First-principles data

We ran r2SCAN meta-GGA on a neutral vacancy on the As sublattice (3-fold site) in a sheet of As<sub>2</sub>Se<sub>3</sub> (arsenic triselenide) (30-atom cell, Se-rich) (remark: doubtful: it includes the strain energy of another functional's geometry) and found that its formation energy E<sub>f</sub> is 1.33 eV. When the neutral As self-interstitial in CdAs<sub>2</sub>O<sub>6</sub> (cadmium metaarsenate) (P-31m, no. 162) (27-atom cell, from the pure elements) is calculated with DFT (PBEsol), the formation energy E<sub>f</sub> is 5.05 eV. When a neutral vacancy on the C sublattice (next to 3 Ge and 1 Si) in GeSi<sub>2</sub>C<sub>3</sub> (P3m1, no. 156) (24-atom cell, from the pure elements) is calculated with PET-OMat-S (machine-learned potential), the formation energy E<sub>f</sub> is 2.05 eV. We ran PBE+D3 on a neutral vacancy on the As sublattice (site 4 of 6) in AlB<sub>5</sub>As<sub>6</sub> (Pm, no. 6) (24-atom cell, from the pure elements) (remark: doubtful: it includes the strain energy of another functional's geometry) and found that its formation energy E<sub>f</sub> is 1.93 eV. When a neutral Se-on-Sb antisite (next to 1 Se and 5 Te) in ordered Sb<sub>2</sub>Se<sub>0.5</sub>Te<sub>2.5</sub> (P-1, no. 2) (30-atom cell, from the pure elements) is calculated with MACE-MPA-0 (machine-learned potential), the formation energy E<sub>f</sub> is 0.92 eV. When a neutral vacancy on the Ni sublattice in NiS (nickel(II) sulfide) (P4<sub>2</sub>/mmc, no. 131) (32-atom cell, S-rich) is calculated with RPBE (remark: doubtful: it includes the strain energy of another functional's geometry), the formation energy E<sub>f</sub> is 0.62 eV. We ran DFT-LDA on a neutral vacancy on the As sublattice in ordered AlP<sub>0.5</sub>As<sub>0.5</sub> (P-4m2, no. 115) (32-atom cell, from the pure elements) (remark: doubtful: it includes the strain energy of another functional's geometry) and found that its formation energy E<sub>f</sub> is 3.98 eV. We ran DFT (PBE) on a neutral O vacancy (site 7 of 8) in ZrTi3O8 (Pm) (24-atom cell, from the pure elements) and found that its formation energy E<sub>f</sub> is 5.85 eV. We ran SevenNet-l3i5 (machine-learned potential) on a neutral vacancy on the O sublattice (next to 1 Pb) in Sr<sub>2</sub>PbO<sub>4</sub> (strontium orthoplumbate) (Pbam, no. 55) (28-atom cell, from the pure elements) and found that its formation energy E<sub>f</sub> is 3.10 eV. When a neutral vacancy on the Si sublattice in ZrSiO<sub>4</sub> (zirconium silicate) (Imm2, no. 44) (36-atom cell, from the pure elements) is calculated with DFT (PBEsol), the formation energy E<sub>f</sub> is 13.47 eV. When the neutral Hf self-interstitial in C49 hafnium digermanide (30-atom cell, Ge-rich) is calculated with DFT (PBEsol) (remark: doubtful), the formation energy E<sub>f</sub> is 5.75 eV. When a neutral Al-on-Cu antisite in CuInAlO<sub>4</sub> (R3m, no. 160) (28-atom cell, from the pure elements) is calculated with BLYP (remark: doubtful: it includes the strain energy of another functional's geometry), the formation energy E<sub>f</sub> is -6.86 eV. When a neutral Al vacancy (site 1 of 2) in InAlAs2 (R3m) (32-atom cell, from the pure elements) is calculated with DFT (PBE) (remark: doubtful: it includes the strain energy of another functional's geometry), the formation energy E<sub>f</sub> is 3.22 eV. When the neutral La self-interstitial in anti-Th3P4-type La<sub>4</sub>Sb<sub>3</sub> (28-atom cell, La-rich) is calculated with DFT (PBE), the formation energy E<sub>f</sub> is 2.44 eV. When a neutral vacancy on the O sublattice (next to 1 Nb) in tetragonal potassium niobate (30-atom cell, from the pure elements) is calculated with r2SCAN meta-GGA, the formation energy E<sub>f</sub> is 6.02 eV. When a neutral Ge-on-Si antisite in ordered Si<sub>0.125</sub>Ge<sub>0.875</sub> (P-42m, no. 111) (under -1.5% of biaxial strain in the (001) plane, 32-atom cell, Ge-rich) is calculated with DFT (PBE), the formation energy E<sub>f</sub> is 0.08 eV. When the neutral O interstitial in C15 yttrium dialuminide (48-atom cell, Y-rich) is calculated with r²SCAN+D3(BJ)-ATM, the formation energy E<sub>f</sub> is -3.81 eV. We ran MACE-MPA-0 (machine-learned potential) on a neutral vacancy on the Si sublattice (3-fold site) in SiC (silicon carbide) (C2/m, no. 12) (48-atom cell, Si-rich) and found that its formation energy E<sub>f</sub> is 1.46 eV. As measured, Ge (Fd-3m) has a vacancy formation energy of 2 eV (from quenched-in acceptor attributed to vacancy, quenching). When a neutral Ge vacancy in germanium-I (54-atom cell, from the pure elements) is calculated with SCAN (remark: doubtful: it includes the strain energy of another functional's geometry), the formation energy E<sub>f</sub> is 2.64 eV. When a neutral W-on-Ti antisite in WTiSe<sub>2</sub>Te<sub>2</sub> (P3m1, no. 156) (24-atom cell, from the pure elements) is calculated with DFT-LDA (remark: doubtful: it includes the strain energy of another functional's geometry), the formation energy E<sub>f</sub> is 2.24 eV. We ran PET-OMAD-S (machine-learned potential) on a neutral Al vacancy in RuAl (R-3m) (under +1% of biaxial strain in the (111) plane, 32-atom cell, Ru-rich) and found that its formation energy E<sub>f</sub> is 3.37 eV. When the neutral B self-interstitial in B27 iron monoboride (32-atom cell, Fe-rich) is calculated with DFT (PBE), the formation energy E<sub>f</sub> is 3.41 eV. When a neutral vacancy on the As sublattice (next to 3 Al and 1 Ga) in GaAl<sub>2</sub>PAs<sub>2</sub> (P3m1, no. 156) (under +1.5% of biaxial strain in the (0001) plane (on the ordered crystal's own axes), 24-atom cell, from the pure elements) is calculated with MACE-MPA-0+D3(BJ) (machine-learned potential), the formation energy E<sub>f</sub> is 3.41 eV. When the neutral Ga self-interstitial in ordered In<sub>0.5</sub>Ga<sub>0.25</sub>Al<sub>0.25</sub>N (Pm, no. 6) (32-atom cell, from the pure elements) is calculated with PBE+D3(BJ) (remark: doubtful: it includes the strain energy of another functional's geometry), the formation energy E<sub>f</sub> is 4.69 eV. When a neutral vacancy on the O sublattice (next to 2 Ge and 1 Sn) in ordered Sn<sub>0.5</sub>Ge<sub>0.5</sub>O<sub>2</sub> (Cmmm, no. 65) (24-atom cell, from the pure elements) is calculated with DFT (PBEsol), the formation energy E<sub>f</sub> is 3.80 eV. When the neutral Li interstitial in HfSnS<sub>4</sub> (P-3m1, no. 164) (24-atom cell, from the pure elements) is calculated with PBE+D3(BJ), the formation energy E<sub>f</sub> is -1.84 eV. When a neutral vacancy on the Bi sublattice in NaBiTi<sub>2</sub>O<sub>6</sub> (sodium bismuth titanate) (R3, no. 146) (40-atom cell, from the pure elements) is calculated with DFT (PBEsol), the formation energy E<sub>f</sub> is 5.48 eV. We ran DFT (PBEsol) on a neutral vacancy on the Mg sublattice in Mg<sub>2</sub>MnB<sub>6</sub> (C2/m, no. 12) (27-atom cell, from the pure elements) and found that its formation energy E<sub>f</sub> is 2.25 eV. When a neutral Se-on-S antisite (site 2 of 2) in Zn2SSe (R3m) (32-atom cell, from the pure elements) is calculated with optB88-vdW, the formation energy E<sub>f</sub> is 0.54 eV. We ran DFT (PBEsol) on the neutral Li self-interstitial in LiAgSe (P2<sub>1</sub>, no. 4) (24-atom cell, from the pure elements) and found that its formation energy E<sub>f</sub> is -0.20 eV. When a neutral vacancy on the Mo sublattice (next to 3 S and 3 Se) in a sheet of Mo<sub>3</sub>S<sub>4</sub>Se<sub>2</sub> (27-atom cell, from the pure elements) is calculated with DFT (PBEsol), the formation energy E<sub>f</sub> is 6.79 eV. We ran PET-OMat-S (machine-learned potential) on a neutral vacancy on the C sublattice in Si<sub>7</sub>C (P-43m, no. 215) (32-atom cell, Si-rich) and found that its formation energy E<sub>f</sub> is 3.20 eV.